DFT results

Compound  Space group  System  Theory  Remark  Result
the Lu vacancy on Lu-terminated C15 Al2Lu(100)  -  ideal cut, lowest-energy termination  r2SCAN + transition-state theory with r2SCAN vibrations  this method missed its lab check on pure metals' adatoms; a lower path may exist; uses lower magnetic states in which it wasn't relaxed; this ideal face wouldn't be stable in equilibrium  log10 of the defect's own diffusion coefficient in cm²/s at 300 °C (along the faster of two perpendicular surface axes) -20.8
orthorhombic Cu3Al  Pmmn  Cu vacancy (VCu), with the a axis shorter than b  PBEsol + transition-state theory with r2SCAN vibrations  the same calculation in r2SCAN missed its lab check on diffusion in compounds  log10 of the defect's own diffusion coefficient in cm²/s at 300 °C (along b) -8.8
tetragonal dihafnium silicide (Hf2Si)  I4/mcm  Si vacancy (VSi)  r2SCAN + transition-state theory with r2SCAN vibrations  this method missed its lab check on diffusion in compounds  log10 of the defect's own diffusion coefficient in cm²/s at 300 °C (along c) -16.2
cubic rhodium monosilicide (RhSi)  P213  Rh self-interstitial (Rh_i)  PBEsol + transition-state theory with r2SCAN vibrations  the same calculation in r2SCAN missed its lab check on diffusion in compounds  log10 of the defect's own diffusion coefficient in cm²/s at 300 °C -11.2
orthorhombic zirconium disilicide (ZrSi2)  Cmcm  V_Zr-V_Si divacancy  PBEsol + transition-state theory with r2SCAN vibrations  the same calculation in r2SCAN missed its lab check on diffusion in compounds; a lower path may exist  log10 of the defect's own diffusion coefficient in cm²/s at 300 °C (along c) -20.2
the Sc adatom on Sc/Si-terminated CrB-type ScSi(010)  -  ideal cut, lowest-energy termination  r2SCAN + transition-state theory with r2SCAN vibrations  this method missed its lab check on pure metals' adatoms; uses lower magnetic states in which it wasn't relaxed  log10 of the defect's own diffusion coefficient in cm²/s at 300 °C (across [001]) -7.4; log10 of the surface mass-transport diffusivity δD in cm³/s at 100 °C (across [001], stoichiometric crystal) -53.9; log10 of the surface mass-transport diffusivity δD in cm³/s at 300 °C (across [001], stoichiometric crystal) -38.3; log10 of the surface mass-transport diffusivity δD in cm³/s at 400 °C (across [001], stoichiometric crystal) -34.0
monoclinic CuAl  C2/m  Al vacancy (VAl), cell with β = 125°  r2SCAN + transition-state theory with r2SCAN vibrations  this method missed its lab check on diffusion in compounds; its lowest form is Cu vacancy plus Cu on Al's site  log10 of the defect's own diffusion coefficient in cm²/s at 300 °C (along b) -10.2
the Al vacancy on Al-terminated D022 Al3Hf(001)  -  top atoms shifted to the lowest form found in the cut's own cell  PBEsol + transition-state theory with r2SCAN vibrations  the same calculation in r2SCAN missed its lab check on pure metals' adatoms  log10 of the defect's own diffusion coefficient in cm²/s at 300 °C -6.0; log10 of the surface mass-transport diffusivity δD in cm³/s at 100 °C (stoichiometric crystal) -20.4; log10 of the surface mass-transport diffusivity δD in cm³/s at 300 °C (stoichiometric crystal) -16.9; log10 of the surface mass-transport diffusivity δD in cm³/s at 400 °C (stoichiometric crystal) -15.9
cubic iridium (Ir)  Fm-3m  bound pair of Ir vacancies  r2SCAN + transition-state theory with r2SCAN vibrations  this method missed its lab check on diffusion in compounds, but not in pure metals  log10 of the defect's own diffusion coefficient in cm²/s at 300 °C -16.6
orthorhombic dinickel silicide (Ni2Si)  Pnma  Ni vacancy (VNi)  r2SCAN + transition-state theory with r2SCAN vibrations  this method missed its lab check on diffusion in compounds  log10 of the defect's own diffusion coefficient in cm²/s at 300 °C (along c) -11.8
RuAl  Pm-3m  Ru-Al divacancy  r2SCAN + transition-state theory with r2SCAN vibrations  this method missed its lab check on diffusion in compounds; its lowest form is 2 × Ru vacancy plus Ru on Al's site; a lower path may exist; uses lower magnetic states in which it wasn't relaxed; an unusually large prefactor, for which the harmonic approximation is untested  log10 of the defect's own diffusion coefficient in cm²/s at 300 °C -22.7
W5Si3  I4/mcm  interstitial W  PBEsol + transition-state theory with r2SCAN vibrations  the same calculation in r2SCAN missed its lab check on diffusion in compounds; its lowest form is W on Si's site plus Si interstitial; a lower path may exist  log10 of the defect's own diffusion coefficient in cm²/s at 300 °C (in the basal plane) -19.6
tetragonal diplatinum silicide (Pt2Si)  I4/mmm  Si–vacancy pair on the Pt sublattice  RPBE + transition-state theory with r2SCAN vibrations  the same calculation in r2SCAN missed its lab check on diffusion in compounds; a lower path may exist  log10 of the defect's own diffusion coefficient in cm²/s at 300 °C (along c) -11.2
aluminum adatom on a (100)-oriented, Al-terminated surface of CsCl-structure ScAl  -  ideal cut, lowest-energy termination  PBEsol + transition-state theory with r2SCAN vibrations  the same calculation in r2SCAN missed its lab check on pure metals' adatoms  log10 of the defect's own diffusion coefficient in cm²/s at 300 °C -4.9; log10 of the surface mass-transport diffusivity δD in cm³/s at 100 °C (stoichiometric crystal) -26.6; log10 of the surface mass-transport diffusivity δD in cm³/s at 300 °C (stoichiometric crystal) -20.3; log10 of the surface mass-transport diffusivity δD in cm³/s at 400 °C (stoichiometric crystal) -18.6
HfSi2  Cmcm  Si on Hf's site paired with one Hf vacancy  PBEsol + transition-state theory with r2SCAN vibrations  the same calculation in r2SCAN missed its lab check on diffusion in compounds; a lower path may exist  log10 of the defect's own diffusion coefficient in cm²/s at 300 °C (along c) -33.7
orthorhombic ZrAl  Cmcm  Al vacancy (VAl)  PBEsol + transition-state theory with r2SCAN vibrations  the same calculation in r2SCAN missed its lab check on diffusion in compounds; a lower path may exist  log10 of the defect's own diffusion coefficient in cm²/s at 300 °C (along b) -40.1